Fe2SnF6 (C2/m) by LDA -> magnetic moment per atom 0.89 Bohr magnetons per atom
Mo₄WS₄Se₆, substitutional Sb on the Se site (site 1 of 6) in a sheet, 1/12 substitution by MS1 (remark: doubtful) -> electron affinity 5.53 eV
Ga₂BP₃ (#8) by r2SCAN -> E_f -0.34 eV per atom
SrIn5 (P6/mmm), (11-20) surface, 10.3 Å film by HISS (remark: doubtful: it includes the strain energy of another functional's geometry) -> surface energy σ 0.55 J/m²
Ba2SrNBi (P2/m), As substituting for Bi, 1 in 6 by PBEsol -> a-axis length 5.182 angstrom, lattice parameter b 5.436 angstrom, lattice parameter c 5.454 angstrom, average distance from the impurity site to the 12 nearest atoms 3.753 angstrom, per-atom volume change ΔV/V_0 -1.312 %
InGa2Al5As8 (Cm), Tl substituting for Al (site 1 of 5), 1 in 10 by r2SCAN+D3(BJ)-ATM -> substitution energy 1.54 eV
CoRb₃H₆(110) surface (#225), 11.9 Å slab by r2SCAN -> IP 2.63 eV
copper(II) metavanadate(110) surface (#2), 9.6 Å slab by PET-OMat-S (machine-learned potential) -> surface energy σ 0.62 J/m²